Simulation summary

With HISS, we obtain for an N vacancy near the interface of Al2O3 on Al0.25Ga0.75N(0001) (1.5 Å into the Al0.25Ga0.75N from interface 1, the Ga face, (0001), of Al0.25Ga0.75N against Al2O3, at a site bonded to 1 Al + 3 Ga) (remark: one site in one model; the defect moves or rebonds away from this site; not converged with the cell's size; the same calculation in HSE06 missed its lab check) a defect effective U parameter centered on charge state +2 of -0.07 eV and a defect effective U parameter centered on charge state +1 of 2.72 eV.
Calculations on the O2 interstitial in amorphous In-Ga oxide with a cation ratio of In:Ga = 3:1 (at a site beside a void where it rests at charge 0 as a triplet O2 molecule, with O bonded to In at 2.64 Å, and O bonded to In at 2.51 Å, In at 2.51 Å) with DD-PBE0 (remark: a learned potential made the glass; not checked against measurements, and a related check on crystals missed; one site in one model; includes a lasting rearrangement of the glass) yield a correlation energy U including structural relaxation of 1.04 eV.
Calculations on a peroxide O-O bond arising from self-trapping of holes (net charge +2) in the amorphous InGaZnO4 network (on atoms within a few Å of an O site at the top of the valence band, originally bonded to Zn at 1.87 Å, Zn at 1.90 Å, In at 2.06 Å) with HSE06 (relaxed in HSE06) (remark: a learned potential made the glass; not checked against measurements, and a related check on crystals missed; one site in one model; a lower form of another sort isn't counted) yield a correlation energy U including structural relaxation of -0.65 eV.
Calculations on an intact O2 molecule in the interstitial space of amorphous In–Ga–Zn oxide (In/Ga/Zn = 3/1/1) (mean over sites beside voids) with HSE06 (relaxed in HSE06) (remark: a learned potential made the glass; not checked against measurements, and a related check on crystals missed) yield a correlation energy U including structural relaxation of 0.25 eV.